Relaxed structures from a DFT study of the etch step (*Ge)2GeBr2 + HBr(g) → (*Ge)GeBr3 + *GeH (HBr breaking the Ge-Ge back bond; once the site has reacted with 1 HBr) on Ge(111), with one Br on each top Ge atom

They can include metastable forms, forms that only their symmetry keeps from distorting, and reference structures, such as a clean host or a free molecule. Many lattices were held, and may come from another functional. Learned potentials proposed many of the starting structures, and made any amorphous part.

A slab (11 Br, 54 Ge and 11 H atoms), relaxed in r2SCAN+rVV10 with the first 27 atoms held:
76
Lattice="11.9997 0 0 -5.9999 10.3921 0 0 0 27.5" pbc="T T F"
H 0 0 6
H 4 0 6
H 8 0 6
H -2 3.464 6
H 2 3.464 6
H 6 3.464 6
H -4 6.928 6
H 0 6.928 6
H 4 6.928 6
Ge 0 0 7.541
Ge 4 0 7.541
Ge 8 0 7.541
Ge -2 3.464 7.541
Ge 2 3.464 7.541
Ge 6 3.464 7.541
Ge -4 6.928 7.541
Ge 0 6.928 7.541
Ge 4 6.928 7.541
Ge 0 2.309 8.358
Ge 4 2.309 8.358
Ge 8 2.309 8.358
Ge -2 5.773 8.358
Ge 2 5.773 8.358
Ge 6 5.773 8.358
Ge -4 9.237 8.358
Ge 0 9.237 8.358
Ge 4 9.237 8.358
Ge -0.009 2.316 10.8
Ge 3.97 2.284 10.751
Ge 8.024 2.308 10.793
Ge -1.98 5.785 10.782
Ge 2.014 5.797 10.808
Ge 5.984 5.755 10.811
Ge -4.064 9.17 10.837
Ge 4.02 9.222 10.83
Ge 0.016 9.266 10.78
Ge 1.984 1.112 11.554
Ge 5.984 1.197 11.562
Ge 0.015 4.636 11.617
Ge 3.988 4.56 11.585
Ge 8.025 4.623 11.579
Ge -1.977 8.104 11.571
Ge 10.016 1.14 11.662
Ge 1.996 8.122 11.655
Ge 5.93 8.002 11.835
Ge 2.038 1.164 13.974
Ge 5.986 1.293 13.989
Ge 4.037 4.613 14.021
Ge 8.085 4.656 14.013
Ge -1.86 8.149 13.998
Ge 10.046 1.185 14.14
Ge 0.044 4.674 14.073
Ge 2.002 8.251 14.114
H 4.106 6.14 14.243
Ge 6.048 8.027 14.451
H 3.352 7.691 14.576
Ge 4.045 0.058 14.807
Ge 7.932 0.182 14.834
Ge 2.017 3.458 14.797
Ge 6.069 3.588 14.823
Ge -3.8 6.955 14.802
Ge 0.084 0.031 14.891
Ge -1.938 3.503 14.874
Ge 0.098 6.978 14.893
Br 7.319 0.775 17.005
Br 3.407 5.748 17.007
Ge 4.981 7.464 17.009
Br 4.001 0.004 17.113
Br 1.766 3.107 17.079
Br 6.228 3.902 17.111
Br -3.451 6.838 17.072
Br -1.922 3.384 17.183
Br 0.084 7.048 17.198
Br -5.476 10.32 17.169
Br 3.423 9.11 17.447
Br 5.881 7.145 19.147
